Computed values

At the r2SCAN+rVV10 level, the reaction Si-O + H2 → Si-H + H-O of one molecule with one Si-O bond in fluorinated silica glass (SiOF) at 7 at.% F (simulated as Si36F8O68) (representative scissile bond of 1.62 Å, attacked Si center 4-fold coordinated by O, departing O 2-fold by Si with a bond angle of 128°) (remark: not checked against measurements; the glass is a bond-switching model) shows an energy of the molecule beside the bond before it reacts (relative to the free gas and the empty glass) of -0.13 eV. According to rev-vdW-DF2 on r2SCAN+rVV10 geometries, the reaction C=C + H2O → C(OH)-CH of one molecule with one C=C bond in a-C:H with a hydrogen content of 36 at.% (simulation cell C96H54) (at one 1.35 Å bond picked for a low transition state, with the attacked C bonded to 3 C, and the double bond's other C to 3 C at angles of 109° and 115° to the bond) (remark: not checked against measurements; the glass is a bond-switching model) has an energy of the molecule beside the bond before it reacts (relative to the free gas and the empty glass) of -0.11 eV. At the rev-vdW-DF2 on r2SCAN+rVV10 geometries level, the reaction Si-CH3 + HCl → Si-Cl + CH4 of one molecule with one Si-CH3 bond in Si40C44H60 model of a-SiC:H at 42 at% H (at one 1.88 Å bond picked for a low transition state and as typical, with the attacked Si bonded to 4 C, and the leaving C to 3 H and 1 Si at angles of 106°, 108° and 120° to the bond) (remark: not checked against measurements; the glass is a bond-switching model) shows an energy of the molecule beside the bond before it reacts (relative to the free gas and the empty glass) of 0.34 eV. At the rev-vdW-DF2 on r2SCAN+rVV10 geometries level, the reaction Si-H + HCl → Si-Cl + H2 of one molecule with one Si-H bond in hydrogenated amorphous silicon carbonitride (SiCN:H) with 39% H (modelled as Si36N22C28H54) (at one 1.49 Å bond picked for a low transition state, with the attacked Si bonded to 1 H, 1 N and 2 C, and the leaving H to 1 Si) (remark: not checked against measurements; the glass is a bond-switching model) shows an energy of the molecule beside the bond before it reacts (relative to the free gas and the empty glass) of -0.38 eV. At the PBE0-D3(BJ) on r2SCAN+rVV10 geometries level, the reaction P-O + HCl → P-Cl + H-O of one molecule with one P-O bond in PSG with a 1:8 P:Si atomic ratio (modeled as Si32P4O74) (for one 1.57 Å bond taken as typical, with O (linking 1 P and 1 Si at 122°) displaced from the attacked P (4-fold coordinated by O)) (remark: not checked against measurements; the glass is a bond-switching model) shows an energy of the molecule beside the bond before it reacts (relative to the free gas and the empty glass) of -0.45 eV. At the rev-vdW-DF2 on r2SCAN+rVV10 geometries level, the reaction Si-O + HF → Si-F + H-O of one molecule with one Si-O bond in vitreous Si4O5N2 (representative scissile bond of 1.59 Å, attacked Si center 4-fold coordinated by O, departing O 2-fold by Si with a bond angle of 128°) (remark: not checked against measurements; a learned potential made the glass) shows an energy of the molecule beside the bond before it reacts (relative to the free gas and the empty glass) of -0.33 eV. According to rev-vdW-DF2 on r2SCAN+rVV10 geometries, the reaction Si-C + NH3 → Si-NH2 + H-C of one molecule with one Si-C bond in organosilicate glass (SiCOH) with CH2 as a quarter of its bridges (modelled as Si32C16O48H32) (at one 1.87 Å bond picked as typical, with the attacked Si bonded to 2 O and 2 C, and the leaving C to 2 H and 2 Si at angles of 108°, 108° and 120° to the bond) (remark: not checked against measurements; the glass is a bond-switching model) has an energy of the molecule beside the bond before it reacts (relative to the free gas and the empty glass) of -0.16 eV. According to r2SCAN on r2SCAN+rVV10 geometries, the reaction Si-O + NH3 → Si-NH2 + H-O of one molecule with one Si-O bond in OSG (SiCOH) with one methyl group per Si atom (modeled as Si22C22O33H66) (one typical bond, r = 1.62 Å, θ(Si–O–Si) = 150°, nearest neighbors of attacked Si: 3 O and 1 C, of leaving O: 2 Si) (remark: not checked against measurements; the glass is a bond-switching model) has an energy of the molecule beside the bond before it reacts (relative to the free gas and the empty glass) of 0.00 eV.